Compound & Space group & System & Method & Remark & Result \\
\hline
Ru on W(110)-supported pseudomorphic bilayer Pd (one adatom) & - & - & r2SCAN+rVV10 & the adatom is metastable, as it's lower once it enters or rearranges the surface; the added element's arrangement is assumed & shortest distance to an Pd atom at the most stable adsorption site 2.45 Å; perpendicular height over the clean surface's highest atom, in the most favorable site 1.48 Å; Bader partial charge at the energetically preferred site 0.42 e; magnitude of the Hirshfeld atomic spin population N↑ − N↓ of the adatom at the minimum-energy site 2.94 μ_B \\
TiB2 (titanium diboride) & P6/mmm & point defect Ag(Ti), rich limits set by the pure elements or spontaneous vacancies, ignoring other compounds & r²SCAN & not checked against measurements; may not be converged with the cell's size & E_sol(Ag), Ti-rich, μ_Ag = E_bulk(Ag) 6.97 eV; E_sol(Ag), B-rich, μ_Ag = E_bulk(Ag) 3.60 eV \\
TiN (titanium mononitride) & Fm-3m & in tension along [111], other stresses relaxed & r²SCAN & - & d(Ti–N) of the most stretched bond at tensile strain ε = 0% 2.116 Å; d(Ti–N) of the most stretched bond at tensile strain ε = 1% 2.119 Å; d(Ti–N) of the most stretched bond at tensile strain ε = 2.5% 2.125 Å; d(Ti–N) of the most stretched bond at tensile strain ε = 5% 2.136 Å; d(Ti–N) of the most stretched bond at tensile strain ε = 7.5% 2.148 Å; d(Ti–N) of the most stretched bond at tensile strain ε = 10% 2.161 Å \\
4H-SiC & P63mc & Cr on Si's site, 4H polytype, charge -1, spin 3/2, on the quasi-cubic site of Si, about Cs symmetry, nucleus: Si with 4 C at 1.86 to 1.90 Å, 3.05 Å from the atom with the most spin, mean of 2 alike & DD-PBE0 on HSE06 geometries & - & atomic spin population (Voronoi partitioning) 0.006 electrons \\
bare (111)-oriented copper surface & - & surface Cu atom (bonded to 9 Cu, and to Cl and Mo of the adsorbate; 0.1 Å above the adsorbate-free surface's top heavy atom; one of 2 alike) beside intact adsorbed MoCl5, coverage 1.14 per nm² & r2SCAN ΔSCF on r2SCAN+rVV10 geometries & its lab check passed, but had no case like this; may include a change of magnetic state & Cu 2p3/2 core-level binding energy (CLBE, Fermi-level reference, aligned to one measured peak) 932.72 eV; XPS chemical shift of Cu 2p3/2 from the substrate component -0.08 eV; final-state term of ΔEB(Cu 2p3/2) relative to the substrate peak -0.01 eV \\
an O vacancy with added 2 H near the interface of amorphous SiO2 on amorphous InGaZnO4 (model 2) & - & 0.5 Å into the amorphous SiO2 from interface 2 & r²SCAN & one site in one model; includes a wider rearrangement of the stack; not checked against measurements & energy required to remove 2 H as free atoms, with the charge staying at +2 6.66 eV; energy released on binding 2 free H atoms, for EF = E_CBM of amorphous InGaZnO4 6.66 eV \\
a-InGaZnO (In:Ga:Zn = 10:1:1) with one O atom replaced by N & - & at an O site originally bonded to In at 2.09 Å, In at 2.15 Å, In at 2.18 Å & HISS & a learned potential made the glass; not checked against measurements, and a related check on crystals missed; a single hole may be bound too weakly; one site in one model & defect correlation energy U_eff 0.71 eV \\
NH2/NH-terminated amorphous Si3N4 (4.3 NH2/nm², 4.3 NH/nm²) & - & reaction N-H* + RuCp2 → N-Ru(C5H5)* + CpH (RuCp2 = bis(cyclopentadienyl)ruthenium) at a full inhibitor layer of butanal (bound by butanal → C4H8O*; 0.9 per nm²), 1.16 nm² cell & rev-vdW-DF2//r2SCAN+rVV10 & not checked against measurements; its edge-sharing tetrahedra may be unusually reactive; one patch of a glass that a learned potential made; the slab has a lower form & transition-state energy relative to the separated reactants 1.63 eV; activation barrier from the adsorbed state 2.42 eV; shift of the transition-state energy by the inhibitor, inhibited less uninhibited surface, each at its best site -0.09 eV; reaction energy before product desorption, relative to the separated reactants 0.91 eV; reaction energy from the separated reactants to the separated products 2.09 eV \\
TaF3(NH2)(g) dissociating to TaF3(g) and NH2(g) & - & - & B2GP-PLYP-D3(BJ)//ωB97X-D3(BJ) & not checked against measurements & 0 K bond dissociation energy 3.71 eV \\
process e⁻ + GeF(NH2) → GeF⁻ + NH2 (DEA, gas phase) & - & - & ωB97M-V//ωB97X-D3(BJ) & not checked against measurements & reaction threshold energy from thermochemistry at 0 K 2.96 eV \\
N vacancy near the interface of Si3N4 on the polar faces of Al0.25Ga0.75N & - & 5.3 Å into the amorphous Si3N4 from interface 2, the N face, (000-1), of Al0.25Ga0.75N against Si3N4, at a site bonded to 3 Si & HSE & one site in one model; one charge is only metastable; includes a wider rearrangement of the stack; a lower state of another sort isn't counted; this method missed its lab check; includes rebonding & Franck–Condon (vertical) charge transition level, 0 → +1, above the Al0.25Ga0.75N valence band edge 1.25 eV; energy gained by relaxing the defect in charge state +1 from the geometry of charge state 0 3.31 eV; total mass-weighted displacement, +1/0 18.7 amu^½ Å \\
Sn-substituted GaN (P63mc, Ga-site dopant fraction 2.08%, dopant density 9.2×10²⁰ cm⁻³) & - & periodic array of neutral dopants, at the undoped r2SCAN lattice, no spin-orbit coupling & TASK on r2SCAN geometries & the same calculation in HSE06 missed its lab check & conductivity effective mass along c (pristine host, rigid-band model, same electron density) 0.374 m_e; optical effective mass normal to c of the undoped host at the same electron density in the rigid-band approximation 0.425 m_e \\
gaseous GaOCl & - & name: chlorooxogallium & binary-encounter-Bethe (BEB) theory on Hartree-Fock orbitals with an ωB97M-V threshold & not checked against measurements & total electron ionization cross section at 12 eV 0.302 Å²; total electron ionization cross section at 15 eV 1.02 Å²; total electron ionization cross section at 20 eV 2.70 Å²; total electron ionization cross section at 30 eV 4.93 Å²; total electron ionization cross section at 50 eV 6.85 Å²; total electron ionization cross section at 70 eV 7.37 Å² \\
fluorite-type platinum dialuminide & Fm-3m & r2SCAN structure & GGA-PBEsol & - & ρ₀ × λ, isotropic constant electron mean free path 8.19 ×10⁻¹⁶ Ω m² \\
Ru2Al3 & I4/mmm & W on Al's site, the 2a Al site & GGA-PBEsol & not checked against measurements & defect formation energy relative to the lowest-energy W site at the Ru-rich limit where a native defect becomes spontaneous 0.00 eV; defect formation energy relative to the lowest-energy W site at the Al-rich limit where a native defect becomes spontaneous 0.00 eV; E_f − E_f,min for W sites at mid-range chemical potentials 0.00 eV \\
ZrF4 (β polymorph), (100) surface & - & ligand transfer F* + SiCl4 → Cl* + SiFCl3, which hands Cl to a top Zr atom (originally bonded to 6 F), 1.54 nm² cell & HSE06-D3(BJ)//r2SCAN+rVV10 & not checked against measurements & initial-state adsorption energy E_ads (negative values indicate binding) -0.55 eV; ΔE from separated reactants to adsorbed products, prior to desorption -0.64 eV; ΔE (separated reactants → separated products, most stable surface structure found) -0.26 eV \\
(0001) surface of α-quartz (SiO2) with 9.7 geminal silanol groups per nm² & - & Hf atom (bonded to 4 I, and to O of the surface) of intact adsorbed HfI4, coverage 0.70 per nm² & HSE06 ΔSCF on r2SCAN+rVV10 geometries & not checked against measurements; less sure for a transition metal in a compound & hafnium 4f7/2 core-electron binding energy shift (ΔCEBE) from Hf bonded to 4 I in gaseous HfI4 -0.68 eV \\
Ta2N (ditantalum nitride) & P-3m1 & randomly distributed substitutional H on N sites, 3.0 per 100 lattice sites, or 9% of the N sites & r2SCAN on PBEsol geometries & - & Fermi-level DOS per atom 0.40 states/(eV atom) \\
single gas-phase pair of neutral Si and Fe atoms & - & lowest electronic state found, relative to the separate atoms & scalar-relativistic PBE0 & not checked against measurements & potential energy of interaction with the atoms 0.5 Å apart 736.5 eV; potential energy of interaction with the atoms 0.6 Å apart 427.0 eV; potential energy of interaction with the atoms 0.7 Å apart 260.2 eV; potential energy of interaction with the atoms 0.8 Å apart 155.7 eV; potential energy of interaction with the atoms 0.9 Å apart 92.34 eV; potential energy of interaction with the atoms 1 Å apart 55.62 eV \\
adsorbed BCl3 on a fluorinated wz-ZnO (10-10) surface carrying 11.9 F atoms per nm² & - & coverage 0.75 per nm², reacted: split into BCl2 (on O) and Cl (on Zn), 1 B-Cl bond opened & HSE06-D3//r2SCAN+rVV10 & not checked against measurements; the surface is metastable, as it has a lower form; other products may be lower & reaction energy for chemisorption from the gas, with reaction at the surface (negative = exothermic) -1.82 eV \\
gas-phase dissociative ionization e⁻ + GeCp(OH) → GeCp + OH⁺ + 2 e⁻ & - & - & ωB97M-V//ωB97X-D3(BJ) & not checked against measurements & reaction threshold energy from thermochemistry at 0 K 17.31 eV \\
amorphous mixed oxide of indium, gallium and zinc in the atomic proportions 5:1:3 & - & O atom (neighbours Ga at 1.90 Å (which has 5 O), In at 2.09 Å (6 O), In at 2.14 Å (6 O)), defect-free, quenched sample 3, 1 eV broadening, energy scale calibrated to ZnO's measured peak & r2SCAN with a full core hole & such values missed their lab check; a learned potential made the glass & X-ray absorption onset E_onset at the O K edge (0.25 Mb criterion) 531.87 eV; O K-edge XAS centroid (528–548 eV) 538.48 eV; photon energy of the 1st of 2 absorption maxima at the oxygen K edge 535.0 eV; photon energy of O K-edge absorption peak 2 of 2 539.9 eV \\
CH2OH–TiSi2(131) adsorption system (Strukturbericht C54 substrate, Si/Ti termination, Miller indices in the a < b < c setting) & - & - & r2SCAN+rVV10//rev-vdW-DF2 & the same calculation in rev-vdW-DF2 missed its lab check & formation energy taking CH4(g), H2O(g) and H2(g) as reference states 0.47 eV \\
the aqueous cleavage of the B-O bond of BF2-OSi(OH)3 (a cluster model of borosilicate glass) by H3PO4 & - & 3 further explicit waters, etchant at 1 mol/L, associative path & ωB97M-V/C-PCM//B3LYP-D4 & this method missed its lab check; in ωB97M-V/SMD it lies below a neighboring minimum, so is no barrier from that side & Gibbs free energy change from the isolated reactants to the second transition state (involving 2 H transfers) at 25 °C -14.6 kJ mol⁻¹ \\